formula  symmetry  method  result
orthorhombic Cu4Ce2LaSi4  Immm, orthorhombic  r2SCAN  electrons per atom (filled shells, La 5d) 2.2; band centre from the Fermi level (filled shells, La 5d) -2.32 eV; electrons per atom (filled shells, La 4f) 0.2; band centre from the Fermi level (filled shells, La 4f) -1.85 eV; electrons per atom (filled shells, Ce 5d) 2.4; band centre from the Fermi level (filled shells, Ce 5d) -2.50 eV
orthorhombic NiTi2C  Cmcm, orthorhombic  r2SCAN  interband ε2 (0.5 eV) 29; interband ε2 (0.75 eV) 19; interband ε2 (1 eV) 16; interband ε2 (1.25 eV) 17; interband ε2 (1.5 eV) 21; interband ε2 (2 eV) 23